Within PET-OMAD-S (machine-learned potential), TiC(0001) surface (space group P6<sub>3</sub>/mmc) (8.6 Å thick) is found to have a surface energy per unit area of 1.93 J/m^2. Measurements on TiC (Fm-3m) find a mean surface energy of 1.19 J/m² (polycrystal). PtPdSi(100) surface (space group C2/m) (9.8 Å thick) was studied in DFT (r2SCAN), where its electron work function equals 4.72 eV.